DFT results

Compound  Symmetry  Case  Functional  Remark  Result
As3 S4 Sc8 Se1  R$\bar{3}$m, rhombohedral  point defect Sn$_{\mathrm{As}}$, 1 in every 6 substituted  r2SCAN  -  lattice parameter a 7.598 angstrom; c lattice constant 18.61 angstrom; average bond length at the dopant site (6 nearest neighbors) 2.790 angstrom; ΔV$_{atom}$/V$_{atom}$ 1.584 %
O1 Sc2 Sn2 Ti2  I4/mmm, tetragonal  -  MACE-MPA-0 (machine-learned potential)  -  isotropic shear modulus μ (Hill approximation) 48.87 GPa; Hill-averaged Young's modulus 125.0 GPa; second-order elastic constant C$_{11}$ 150.2 GPa; second-order elastic constant C$_{12}$ 72.43 GPa; second-order elastic constant C$_{13}$ 53.99 GPa; second-order elastic constant C$_{33}$ 188.8 GPa
Ge1 Hf2 Si3 Ta6  C2, monoclinic  -  r2SCAN  -  ΔE$_f$ -0.58 eV/atom
Hf3 N1  R$\bar{3}$c, rhombohedral  -  LDA  doubtful: it includes the strain energy of another functional's geometry  ΔE$_f$ -1.14 eV/atom
VB3  C2/m  -  PBEsol  -  bulk modulus B$_0$ 279 GPa
Pt2 S10 Sn3  C2/m, monoclinic  two-dimensional structure, 2-layer  rVV10  -  calculated energy gap 1.23 eV
Ir8 Nb1  I4/mmm, tetragonal  (110) facet, t$_{film}$ = 17.4 Å  HISS  -  work function φ 5.25 eV
C5 Ge7  Cm, monoclinic  point defect Al$_{\mathrm{Ge}}$ (site 5 of 7), 1 in every 21 substituted  PBEsol  -  substitutional energy -0.67 eV
cinnabar (HgS)  -  vanadium at the Hg position, 1 in every 12 substituted  HSE06  -  calculated energy separation between the highest filled and lowest empty states 1.503 eV; net spin magnetic moment per cell 3 μB; largest atomic spin magnetic moment 2.594 μB
Cd1 Mg3 S6 Zn2  R3m, rhombohedral  neutral point defect V$_{\mathrm{Mg}}$ (site 2 of 3), 48-atom supercell, elemental reference states  PET-OMat-S (machine-learned potential)  -  formation energy E$_f$ 5.13 eV
Am1 P1  Fm$\bar{3}$m, cubic  (110) facet, t$_{film}$ = 10.0 Å  PBEsol  -  surface energy 1.41 J m⁻²
TaMo7Ga4C4  C2/m  close pair  r2SCAN  -  shortest Ta–Ta distance 3.027 angstrom
Cs1 Na1 Sb1  I4/mmm, tetragonal  -  r2SCAN  -  atomic volume 42.2 Å³ per atom
Al5 As7 Ga3 Sb1  Cm, monoclinic  neutral point defect V$_{\mathrm{As}}$ (site 6 of 7), 32-atom supercell, elemental reference states  PET-OMat-S+D3(BJ) (machine-learned potential)  -  formation energy E$_f$ 3.37 eV
I1 Na1 O6 Pd1  P312, trigonal  (11$\bar{2}$0) facet, t$_{film}$ = 7.7 Å  WC  doubtful: it includes the strain energy of another functional's geometry  surface energy 1.42 J m⁻²
Pb1 Te2 Zn1  -  neutral point defect V$_{\mathrm{Zn}}$ in a sheet, periodic cell with 36 atoms  r2SCAN+rVV10  doubtful  net spin magnetic moment per cell 0.000 μB
Fe1 Nb2 S6  -  point defect Se$_{\mathrm{S}}$ (site 1 of 3) in a sheet, 1 in every 18 substituted  MS-B86bl  -  mean density of states in a window of roughly ±0.4 eV centred on E$_F$ 0.190 states/eV per atom; spin polarization near the Fermi level -24.76 %; net spin magnetic moment per cell 6.867 μB; largest atomic spin magnetic moment 2.310 μB
As2 Cd1 Si1  P$\bar{4}$m2, tetragonal  neutral point defect V$_{\mathrm{As}}$, periodic cell with 32 atoms  vdW-DF3-opt1  -  mean density of states in a window of roughly ±0.4 eV centred on E$_F$ 0.229 states/eV per atom
Ba1 O3 Pd1  P6$_3$mc, hexagonal  (10$\bar{1}$0) facet, t$_{film}$ = 4.9 Å  r2SCAN  -  calculated energy gap 1.59 eV
Pb1 Sn1 Ti6  F4$_1$32, cubic  -  r2SCAN+SOC  -  mean density of states in a window of roughly ±0.4 eV centred on E$_F$ 1.311 states/eV per atom
Ir1 Rh3  Pmmm, orthorhombic  (110) facet, t$_{film}$ = 4.4 Å  HSE06  -  work function φ 5.31 eV
HfVO4  Pmmm  (100) surface, 7.7 Å film  LDA  -  mean density of states in a window of roughly ±0.2 eV centred on E$_F$ 0.435 states/eV per atom; spin polarization near the Fermi level 75.15 %; largest atomic spin magnetic moment 1.003 μB
In1 Pt7  Fm$\bar{3}$m, cubic  point defect Pb$_{\mathrm{In}}$, 1 in every 4 substituted  HSE06  -  substitutional energy 1.24 eV
F6 Hf1 Li2  P$\bar{3}$1m, trigonal  neutral point defect N$_{\mathrm{i}}$, periodic cell with 27 atoms  HSE06  doubtful: a missing or small moment may come from starting with too little spin, or none  net spin magnetic moment per cell 1 μB; largest atomic spin magnetic moment 0.484 μB